With transition-state theory on HSE06-D3(BJ)//r2SCAN+rVV10 with a ωB97M-V cluster correction, we obtain for the etch step (*Ge)GeH2F + H2O(g) → *GeH + GeH2F(OH)(g) (H2O breaking the last Ge-Ge back bond) on Ge(111), with one H on each top Ge atom (1.25 nm² cell) (remark: r2SCAN+rVV10 missed its lab check on barriers) a log10 reaction rate (s⁻¹ per free site, from gas, 1 Torr, 25 °C) of -21.3, a log10 reaction rate (s⁻¹ per free site, from gas, 1 Torr, 250 °C) of -11.2, a log10 reaction rate (s⁻¹ per free site, from gas, 1 Torr, 600 °C) of -5.8, a log10(k/s⁻¹) for barrier crossing from the adsorbed state at 25 °C of -15.5, a log10(k/s⁻¹) for barrier crossing from the adsorbed state at 250 °C of -3.6 and a log10(k/s⁻¹) for barrier crossing from the adsorbed state at 600 °C of 2.6. Calculations on the reaction O-InMe(dmp)* + H2O → O-In(OH)(dmp)* + CH4 (co-reactant's ligand exchange; following O-H* + InMe2(dmp) → O-InMe(dmp)* + CH4; the grafted In is bonded to two OH of the surface; dmp = 3-dimethylaminopropyl) on hydroxylated β-Ga2O3(010), with 5.8 terminal OH and 5.8 bridging OH per nm² (1.37 nm² cell) with transition-state theory on HSE06-D3(BJ)//r2SCAN+rVV10 (remark: r2SCAN+rVV10 missed its lab check on barriers; a higher saddle may lie on the way; the barrier may be largely the molecule's release from another site) yield a base-10 logarithm of the per-site rate (s⁻¹, per free site) of barrier crossing from the gas at 1 Torr and 100 °C of -8.1, a base-10 logarithm of the per-site rate (s⁻¹, per free site) of barrier crossing from the gas at 1 Torr and 200 °C of -6.2, a base-10 logarithm of the per-site rate (s⁻¹, per free site) of barrier crossing from the gas at 1 Torr and 300 °C of -4.9, a base-10 logarithm of the per-site rate (s⁻¹, per free site) of barrier crossing from the gas at 1 Torr and 400 °C of -4.0, a log10(k/s⁻¹) from the adsorbed state at 100 °C of -6.1 and a log10(k/s⁻¹) from the adsorbed state at 200 °C of -2.3. Calculations on the reaction Si-H* + Si3H8 → Si-SiH2(SiH3)* + SiH4 (ligand exchange on a hydrogen-ended surface) on dimerized silicon (100)-(2×1) with one Si–H bond per dimer atom (1.18 nm² supercell) with transition-state theory on HSE06-D3(BJ)//r2SCAN+rVV10 (remark: not checked against measurements) yield a log10 reaction rate (s⁻¹ per free site, from the gas, 1 Torr, 100 °C) of -21.2, a log10 reaction rate (s⁻¹ per free site, from the gas, 1 Torr, 200 °C) of -16.7, a log10 reaction rate (s⁻¹ per free site, from the gas, 1 Torr, 300 °C) of -13.8, a log10 reaction rate (s⁻¹ per free site, from the gas, 1 Torr, 400 °C) of -11.7, a log10(k/s⁻¹) from the adsorbed state at 100 °C of -17.6 and a log10(k/s⁻¹) from the adsorbed state at 200 °C of -11.4. Calculations on the reaction O-Sn(tBu)(NMe2)2* + H2O → O-Sn(tBu)(NMe2)(OH)* + HNMe2 (co-reactant's ligand exchange; following O-H* + Sn(tBu)(NMe2)3 → O-Sn(tBu)(NMe2)2* + HNMe2; the grafted Sn is bonded to one O of the surface) on OH-terminated α-cristobalite SiO$_{2}$(101) with 4.9 OH nm⁻² as single silanols (1.63 nm² supercell) with transition-state theory on HSE06-D3(BJ)//r2SCAN+rVV10 with a ωB97M-V cluster correction (remark: r2SCAN+rVV10 missed its lab check on barriers; the products lie above the transition state) yield a log10 reaction rate (s⁻¹ per free site, from the gas, 1 Torr, 200 °C) of 4.9, a log10 reaction rate (s⁻¹ per free site, from the gas, 1 Torr, 300 °C) of 4.3, a log10 reaction rate (s⁻¹ per free site, from the gas, 1 Torr, 400 °C) of 3.9, a log10(k/s⁻¹) from the adsorbed state at 100 °C of 7.7, a log10(k/s⁻¹) from the adsorbed state at 200 °C of 8.5 and a log10(k/s⁻¹) from the adsorbed state at 300 °C of 9.1. With transition-state theory on r2SCAN+rVV10, we obtain for the etch step *InF3 + HF(g) → *InF3-F + H (on 1 O) (HF splitting its H-F bond) on fluorinated bixbyite In2O3(111), with 10.1 F per nm² (at a site with one In that starts bonded to O at 2.09, O at 2.17, O at 2.29, F at 2.11, F at 2.16 and F at 2.24 Å, 1.78 nm² cell) (remark: not checked against measurements; a barrierless path may exist; a higher saddle may lie on the way; a lower path may exist; a surface atom is also pulled from its site; the surface has many forms, and lower ones may exist) a log10 reaction rate (s⁻¹ per free site, from gas, 1 Torr, 250 °C) of -0.6, a log10 reaction rate (s⁻¹ per free site, from gas, 1 Torr, 600 °C) of 0.7, a log10(k/s⁻¹) for barrier crossing from the adsorbed state at 25 °C of -9.0, a log10(k/s⁻¹) for barrier crossing from the adsorbed state at 250 °C of 0.5 and a log10(k/s⁻¹) for barrier crossing from the adsorbed state at 600 °C of 5.6. With transition-state theory on RPBE//r2SCAN+rVV10, we obtain for the etch step (*Ge)(*Si)(*SiH)GeH + H2O(g) → (*Si)(*SiH)GeH(OH) + *GeH (H2O breaking the Ge-Ge back bond) on Si0.5Ge0.5(100)-(2×1), with one H on each dimer atom (at the Ge that starts bonded to H at 1.54, Si at 2.40, Si at 2.46 and Ge at 2.44 Å, whose 2.44 Å bond breaks, 1.22 nm² cell) (remark: r2SCAN+rVV10 missed its lab check on barriers; one random arrangement of the alloy) a log10 reaction rate (s⁻¹ per free site, from gas, 1 Torr, 25 °C) of -28.4, a log10 reaction rate (s⁻¹ per free site, from gas, 1 Torr, 250 °C) of -15.2 and a log10 reaction rate (s⁻¹ per free site, from gas, 1 Torr, 600 °C) of -8.1. With transition-state theory on ωB97M-V//r2SCAN+rVV10 with a CCSD(T) cluster correction, we obtain for the reaction H(g) + SiH2Cl* → SiH2* + HCl(g) (abstraction by a radical) at a surface C atom on diamond(001)-2×1, otherwise covered with H (neighbouring C site occupied by H, cell area 1.01 nm²) (remark: r2SCAN+rVV10 missed its lab check on barriers) a base-10 logarithm of the per-site rate (s⁻¹, per free site) of barrier crossing from the gas at 1 Torr and 700 °C of 1.0, a base-10 logarithm of the per-site rate (s⁻¹, per free site) of barrier crossing from the gas at 1 Torr and 900 °C of 1.8 and a base-10 logarithm of the per-site rate (s⁻¹, per free site) of barrier crossing from the gas at 1 Torr and 1100 °C of 2.4. With transition-state theory on rev-vdW-DF2//r2SCAN+rVV10, we obtain for the reaction H2O(g) → OH* + H* (dissociative adsorption; OH goes to the In atom and H to the As atom) at a threefold atom at the trench's edge and the dimer atom that it bears (bare In and bare As) on bare InAs(001)-β2(2×4) (2.96 nm² surface cell) (remark: r2SCAN+rVV10 missed its lab check on barriers) a base-10 logarithm of the per-site rate (s⁻¹, per free site) of barrier crossing from the gas at 1 Torr and 400 °C of -1.9, a base-10 logarithm of the per-site rate (s⁻¹, per free site) of barrier crossing from the gas at 1 Torr and 550 °C of -1.0, a base-10 logarithm of the per-site rate (s⁻¹, per free site) of barrier crossing from the gas at 1 Torr and 700 °C of -0.3, a log10(k/s⁻¹) from the adsorbed state at 400 °C of 4.1, a log10(k/s⁻¹) from the adsorbed state at 550 °C of 5.6 and a log10(k/s⁻¹) from the adsorbed state at 700 °C of 6.7. Calculations on the reaction CCl4(g) → CCl3* + Cl* (dissociative adsorption; CCl3 goes to the P atom and Cl to the In atom) at two bonded surface atoms (bare In and bare P) on (111)A-oriented InP with a clean 2×2 surface (1.80 nm² surface cell) with transition-state theory on rev-vdW-DF2//r2SCAN+rVV10 (remark: r2SCAN+rVV10 missed its lab check on barriers) yield a base-10 logarithm of the per-site rate (s⁻¹, per free site) of barrier crossing from the gas at 1 Torr and 400 °C of 1.8, a base-10 logarithm of the per-site rate (s⁻¹, per free site) of barrier crossing from the gas at 1 Torr and 550 °C of 2.1, a base-10 logarithm of the per-site rate (s⁻¹, per free site) of barrier crossing from the gas at 1 Torr and 700 °C of 2.3, a log10(k/s⁻¹) from the adsorbed state at 400 °C of 9.7, a log10(k/s⁻¹) from the adsorbed state at 550 °C of 10.4 and a log10(k/s⁻¹) from the adsorbed state at 700 °C of 10.8. With transition-state theory on HSE06-D3(BJ)//r2SCAN+rVV10, we obtain for the ligand transfer Cl* + CH3COOH → CH3COO* + HCl, which hands CH3COO to a top Ni atom (originally bonded to 5 Cl) on (10$\bar{1}$4) surface of NiCl$_{2}$ (1.44 nm² surface cell) (remark: r2SCAN+rVV10 missed its lab check on barriers; the products lie above the transition state) a log10 of the rate per empty site in s⁻¹ for gas-phase reactant at 1 Torr crossing the barrier at 150 °C of -2.5, a log10 of the rate per empty site in s⁻¹ for gas-phase reactant at 1 Torr crossing the barrier at 250 °C of -1.9, a log10 of the rate per empty site in s⁻¹ for gas-phase reactant at 1 Torr crossing the barrier at 350 °C of -1.4, a log10(k/s⁻¹) from the adsorbed state at 150 °C of -0.8, a log10(k/s⁻¹) from the adsorbed state at 250 °C of 1.8 and a log10(k/s⁻¹) from the adsorbed state at 350 °C of 3.6. Calculations on the ligand transfer F* + Zn(CH3)2 → CH3* + ZnF(CH3), which hands CH3 to a top Zr atom (originally bonded to 6 F) on β-ZrF$_{4}$ ($\bar{1}$11) surface (1.80 nm² surface cell) with transition-state theory on r2SCAN+rVV10 (remark: this method missed its lab check on barriers; the products lie above the transition state) yield a log10 of the rate per empty site in s⁻¹ for gas-phase reactant at 1 Torr crossing the barrier at 150 °C of -0.7, a log10 of the rate per empty site in s⁻¹ for gas-phase reactant at 1 Torr crossing the barrier at 250 °C of -0.3, a log10 of the rate per empty site in s⁻¹ for gas-phase reactant at 1 Torr crossing the barrier at 350 °C of -0.1, a log10(k/s⁻¹) from the adsorbed state at 150 °C of 4.1, a log10(k/s⁻¹) from the adsorbed state at 250 °C of 5.5 and a log10(k/s⁻¹) from the adsorbed state at 350 °C of 6.5. With transition-state theory on rev-vdW-DF2//r2SCAN+rVV10, we obtain for the reaction SiH4(g) + H* → SiH3* + H2(g) (exchange with a surface group; the molecule's Si atom gives one of its own H atoms to the leaving group, and takes the surface's) at a surface Si atom on H-terminated 3C-SiC(001)-(2×1) (1.52 nm² surface cell) (remark: not checked against measurements) a base-10 logarithm of the per-site rate (s⁻¹, per free site) of barrier crossing from the gas at 1 Torr and 1100 °C of -1.8, a base-10 logarithm of the per-site rate (s⁻¹, per free site) of barrier crossing from the gas at 1 Torr and 1350 °C of -0.5 and a base-10 logarithm of the per-site rate (s⁻¹, per free site) of barrier crossing from the gas at 1 Torr and 1600 °C of 0.5. Calculations on the reaction N-Ta(NtBu)(NEt2)2* + N2H4 → N-Ta(NtBu)(NEt2)(NHNH2)* + HNEt2 (co-reactant's ligand exchange; following N-H* + Ta(NtBu)(NEt2)3 → N-Ta(NtBu)(NEt2)2* + HNEt2; the grafted Ta is bonded to one NH of the surface) on β-phase Si$_{3}$N$_{4}$(0001) at coverages of 6.0 NH$_{2}$ nm⁻² and 6.0 NH nm⁻² (1.50 nm² supercell) with transition-state theory on rev-vdW-DF2//r2SCAN+rVV10 (remark: r2SCAN+rVV10 missed its lab check on barriers; a higher saddle may lie on the way) yield a log10 reaction rate (s⁻¹ per free site, from the gas, 1 Torr, 100 °C) of -4.9, a log10 reaction rate (s⁻¹ per free site, from the gas, 1 Torr, 200 °C) of -3.7, a log10 reaction rate (s⁻¹ per free site, from the gas, 1 Torr, 300 °C) of -2.8, a log10 reaction rate (s⁻¹ per free site, from the gas, 1 Torr, 400 °C) of -2.2, a log10(k/s⁻¹) from the adsorbed state at 100 °C of 0.3 and a log10(k/s⁻¹) from the adsorbed state at 200 °C of 2.7. With transition-state theory on r2SCAN+rVV10, we obtain for the etch step CH3Cl(g) → CH3 (on 1 Sb) + Cl (on 1 Ga) (CH3Cl breaking its C-Cl bond) on bare GaSb(110) (1.58 nm² cell) (remark: not checked against measurements) a log10 reaction rate (s⁻¹ per free site, from gas, 1 Torr, 25 °C) of 1.2, a log10 reaction rate (s⁻¹ per free site, from gas, 1 Torr, 250 °C) of 1.5, a log10 reaction rate (s⁻¹ per free site, from gas, 1 Torr, 600 °C) of 2.0, a log10(k/s⁻¹) for barrier crossing from the adsorbed state at 25 °C of 3.7, a log10(k/s⁻¹) for barrier crossing from the adsorbed state at 250 °C of 7.1 and a log10(k/s⁻¹) for barrier crossing from the adsorbed state at 600 °C of 8.9. Calculations on the reaction O-SiCl3* + H2O → O-SiCl2(OH)* + HCl (co-reactant's ligand exchange; following O-H* + SiCl4 → O-SiCl3* + HCl; the grafted Si is bonded to one O of the surface) on amorphous InGaZnO$_{4}$ with 6.9 OH/nm² (1.16 nm² surface cell) with transition-state theory on ωB97M-V//r2SCAN+rVV10 (remark: r2SCAN+rVV10 missed its lab check on barriers; a lower path may exist; one patch of a glass that a learned potential made) yield a base-10 logarithm of the per-site rate (s⁻¹, per free site) of barrier crossing from the gas at 1 Torr and 100 °C of -7.6, a base-10 logarithm of the per-site rate (s⁻¹, per free site) of barrier crossing from the gas at 1 Torr and 200 °C of -5.8, a base-10 logarithm of the per-site rate (s⁻¹, per free site) of barrier crossing from the gas at 1 Torr and 300 °C of -4.6, a base-10 logarithm of the per-site rate (s⁻¹, per free site) of barrier crossing from the gas at 1 Torr and 400 °C of -3.8, a log10(k/s⁻¹) from the adsorbed state at 100 °C of -5.2 and a log10(k/s⁻¹) from the adsorbed state at 200 °C of -1.5. With transition-state theory on RPBE//r2SCAN+rVV10, we obtain for the reaction H2(g) + C2H5* → H* + C2H6(g) (exchange with a surface group; the molecule's H atom bonds to the surface group's C atom, and the rest of the molecule stays on the surface) at a surface Ga atom on otherwise clean GaN(11-20) (a neighbouring N bears H, 1.14 nm² cell) (remark: not checked against measurements) a base-10 logarithm of the per-site rate (s⁻¹, per free site) of barrier crossing from the gas at 1 Torr and 700 °C of -3.4, a base-10 logarithm of the per-site rate (s⁻¹, per free site) of barrier crossing from the gas at 1 Torr and 900 °C of -2.2 and a base-10 logarithm of the per-site rate (s⁻¹, per free site) of barrier crossing from the gas at 1 Torr and 1100 °C of -1.4. Calculations on the reaction SbH3(g) → SbH2* + H* (dissociative adsorption; SbH2 goes to the Sn atom and H to the Ge atom) at the two atoms of one dimer (bare Ge and bare Sn) on otherwise H-covered Ge(001)-2×1 (2.56 nm² cell) with transition-state theory on r2SCAN+rVV10 (remark: this method missed its lab check on barriers; one fragment hasn't reached its own site) yield a base-10 logarithm of the per-site rate (s⁻¹, per free site) of barrier crossing from the gas at 1 Torr and 300 °C of 4.5, a base-10 logarithm of the per-site rate (s⁻¹, per free site) of barrier crossing from the gas at 1 Torr and 400 °C of 4.2, a base-10 logarithm of the per-site rate (s⁻¹, per free site) of barrier crossing from the gas at 1 Torr and 500 °C of 4.0, a log10(k/s⁻¹) from the adsorbed state at 300 °C of 8.5, a log10(k/s⁻¹) from the adsorbed state at 400 °C of 9.0 and a log10(k/s⁻¹) from the adsorbed state at 500 °C of 9.4. Calculations on the ligand transfer F* + SiHCl(CH3)2 → H* + SiFCl(CH3)2, which hands H to a top Hf atom (originally bonded to 5 F and 3 O) on fluorinated ($\bar{1}$11) facet of m-HfO$_{2}$ carrying 18.3 F per square nanometre (1.31 nm² surface cell) with transition-state theory on rev-vdW-DF2//r2SCAN+rVV10 (remark: r2SCAN+rVV10 missed its lab check on barriers; the products lie above the transition state; the starting site has a lower form; the surface is metastable, as it has a lower form) yield a log10 of the rate per empty site in s⁻¹ for gas-phase reactant at 1 Torr crossing the barrier at 150 °C of -8.6, a log10 of the rate per empty site in s⁻¹ for gas-phase reactant at 1 Torr crossing the barrier at 250 °C of -7.1, a log10 of the rate per empty site in s⁻¹ for gas-phase reactant at 1 Torr crossing the barrier at 350 °C of -6.0, a log10(k/s⁻¹) from the adsorbed state at 150 °C of -1.5, a log10(k/s⁻¹) from the adsorbed state at 250 °C of 1.0 and a log10(k/s⁻¹) from the adsorbed state at 350 °C of 2.7. With transition-state theory on rev-vdW-DF2//r2SCAN+rVV10, we obtain for the reaction H2 → H* + H* (dissociative adsorption) on monoclinic-phase WO$_{3}$(001) with no adsorbates (1.08 nm² surface cell) (remark: r2SCAN+rVV10 missed its lab check on barriers) a base-10 logarithm of the per-site rate (s⁻¹, per free site) of barrier crossing from the gas at 1 Torr and 100 °C of -9.3, a base-10 logarithm of the per-site rate (s⁻¹, per free site) of barrier crossing from the gas at 1 Torr and 200 °C of -6.7, a base-10 logarithm of the per-site rate (s⁻¹, per free site) of barrier crossing from the gas at 1 Torr and 300 °C of -5.0 and a base-10 logarithm of the per-site rate (s⁻¹, per free site) of barrier crossing from the gas at 1 Torr and 400 °C of -3.8. With transition-state theory on r2SCAN+rVV10, we obtain for the reaction H2(g) + C2H5* → H* + C2H6(g) (exchange with a surface group; the molecule's H atom bonds to the surface group's C atom, and the rest of the molecule stays on the surface) at a surface In atom on (0001) surface of InN, hydrogen-terminated away from the reaction site (75% H coverage of the top-layer atoms, H bonded to a neighbouring In, lateral cell area 1.30 nm²) (remark: not checked against measurements) a base-10 logarithm of the per-site rate (s⁻¹, per free site) of barrier crossing from the gas at 1 Torr and 400 °C of -2.5, a base-10 logarithm of the per-site rate (s⁻¹, per free site) of barrier crossing from the gas at 1 Torr and 550 °C of -1.4 and a base-10 logarithm of the per-site rate (s⁻¹, per free site) of barrier crossing from the gas at 1 Torr and 700 °C of -0.6. Calculations on the etch step CH3F(g) → CH3 (on 2 Ni) + F (on 2 Ni) (CH3F breaking its C-F bond) on bare Ni(100) (0.96 nm² cell) with transition-state theory on RPBE//r2SCAN+rVV10 (remark: not checked against measurements; a lower path may exist) yield a log10 of the rate per empty site in s⁻¹ for gas-phase reactant at 1 Torr crossing the barrier at 25 °C of -18.9, a log10 of the rate per empty site in s⁻¹ for gas-phase reactant at 1 Torr crossing the barrier at 250 °C of -9.2 and a log10 of the rate per empty site in s⁻¹ for gas-phase reactant at 1 Torr crossing the barrier at 600 °C of -3.8. Calculations on the reaction AsH3(g) → AsH2* + H* (dissociative adsorption; AsH2 goes to the Ga atom and H to the As atom) at two bonded surface atoms (bare Ga and bare As) on clean GaAs(110) surface under +3.0% in-plane strain (1.44 nm² surface cell) with transition-state theory on HSE06-D3(BJ)//r2SCAN+rVV10 (remark: r2SCAN+rVV10 missed its lab check on barriers) yield a base-10 logarithm of the per-site rate (s⁻¹, per free site) of barrier crossing from the gas at 1 Torr and 400 °C of 0.0, a base-10 logarithm of the per-site rate (s⁻¹, per free site) of barrier crossing from the gas at 1 Torr and 550 °C of 0.5, a base-10 logarithm of the per-site rate (s⁻¹, per free site) of barrier crossing from the gas at 1 Torr and 700 °C of 0.9, a log10(k/s⁻¹) from the adsorbed state at 400 °C of 4.2, a log10(k/s⁻¹) from the adsorbed state at 550 °C of 5.7 and a log10(k/s⁻¹) from the adsorbed state at 700 °C of 6.7. Calculations on the reaction GeH4(g) + NH2* → NH(GeH3)* + H2(g) (exchange with a surface group; the two bonds swap partners) at a surface Al atom on (0001) surface of AlN, hydrogen-terminated away from the reaction site (75% H coverage of the top-layer atoms, H bonded to a neighbouring Al, lateral cell area 1.00 nm²) with transition-state theory on HSE06-D3(BJ)//r2SCAN+rVV10 (remark: not checked against measurements; a higher saddle may lie on the way; a lower path may exist; the surface rearranged as it relaxed) yield a base-10 logarithm of the per-site rate (s⁻¹, per free site) of barrier crossing from the gas at 1 Torr and 1100 °C of -5.7, a base-10 logarithm of the per-site rate (s⁻¹, per free site) of barrier crossing from the gas at 1 Torr and 1350 °C of -4.2, a base-10 logarithm of the per-site rate (s⁻¹, per free site) of barrier crossing from the gas at 1 Torr and 1600 °C of -3.1, a log10(k/s⁻¹) from the adsorbed state at 1100 °C of -0.2, a log10(k/s⁻¹) from the adsorbed state at 1350 °C of 1.7 and a log10(k/s⁻¹) from the adsorbed state at 1600 °C of 3.1. With transition-state theory on HSE06-D3(BJ)//r2SCAN+rVV10, we obtain for the etch step *AlF2 + HCl(g) → *AlF2-Cl + H (on 1 O) (HCl splitting its H-Cl bond) on α-Al$_{2}$O$_{3}$(0001) covered by 5.1 terminal F and 5.1 bridging F atoms per nm² (1.37 nm² surface cell) (remark: not checked against measurements) a log10 reaction rate (s⁻¹ per free site, from gas, 1 Torr, 25 °C) of -3.1, a log10 reaction rate (s⁻¹ per free site, from gas, 1 Torr, 250 °C) of -0.7, a log10 reaction rate (s⁻¹ per free site, from gas, 1 Torr, 600 °C) of 0.7, a log10(k/s⁻¹) for barrier crossing from the adsorbed state at 25 °C of 1.1, a log10(k/s⁻¹) for barrier crossing from the adsorbed state at 250 °C of 6.0 and a log10(k/s⁻¹) for barrier crossing from the adsorbed state at 600 °C of 8.7. With transition-state theory on RPBE//r2SCAN+rVV10, we obtain for the reaction O-AlMeCl* + H2O → O-AlCl(OH)* + CH4 (co-reactant's ligand exchange; following O-H* + AlMe2Cl → O-AlMeCl* + CH4; the grafted Al is bonded to two O and one OH of the surface) on (001) surface of monoclinic ZrO$_{2}$, hydroxylated with 7.5 bridging OH per nm² (1.07 nm² supercell) (remark: r2SCAN+rVV10 missed its lab check on barriers; a higher saddle may lie on the way; the barrier may be largely the molecule's release from another site) a log10 reaction rate (s⁻¹ per free site, from the gas, 1 Torr, 200 °C) of -3.4, a log10 reaction rate (s⁻¹ per free site, from the gas, 1 Torr, 300 °C) of -2.5, a log10 reaction rate (s⁻¹ per free site, from the gas, 1 Torr, 400 °C) of -1.8, a log10(k/s⁻¹) from the adsorbed state at 100 °C of 2.7, a log10(k/s⁻¹) from the adsorbed state at 200 °C of 4.8 and a log10(k/s⁻¹) from the adsorbed state at 300 °C of 6.2. Calculations on the etch step CH2F2(g) → CH2 (on 2 O) + 2 F (each on 1 Ti), with the surface's Ti-O and Ti-O parted (CH2F2 breaking its C-F bond) on clean anatase TiO$_{2}$(001) (1.28 nm² surface cell) with transition-state theory on HSE06-D3(BJ)//r2SCAN+rVV10 (remark: not checked against measurements; the surface is metastable, as it has a lower form) yield a log10 of the rate per empty site in s⁻¹ for gas-phase reactant at 1 Torr crossing the barrier at 25 °C of -1.6, a log10 of the rate per empty site in s⁻¹ for gas-phase reactant at 1 Torr crossing the barrier at 250 °C of -0.6, a log10 of the rate per empty site in s⁻¹ for gas-phase reactant at 1 Torr crossing the barrier at 600 °C of 0.2, a log10(k/s⁻¹) from the adsorbed state at 25 °C of 1.7, a log10(k/s⁻¹) from the adsorbed state at 250 °C of 6.3 and a log10(k/s⁻¹) from the adsorbed state at 600 °C of 8.8.